Computed values

According to isotropic Eliashberg theory in PBEsol, Mn<sub>3</sub>BeSi<sub>4</sub> (No. 123) has a superconducting transition temperature from isotropic Eliashberg theory of 0.1 K. According to isotropic Eliashberg theory in r²SCAN, CaMgB<sub>4</sub> (No. 191) (spin-orbit: if heavy) has a superconducting transition temperature from isotropic Eliashberg theory of 20.7 K.